First-principles data

Q: What does DD-PBE0 on HSE06 geometries give for the (V_Al–O_N) defect complex in AlN (charge -1, spin 1/2, about C1 symmetry, nucleus: Al with 4 N at 1.86 to 1.89 Å, 1.86 Å from the atom with the most spin) (remark: the isotropic part lacks core polarization)?
A: The ²⁷Al Fermi contact coupling A_iso is -29.2 MHz and the b(²⁷Al) = (A_∥ − A_iso)/2 is 1.42 MHz.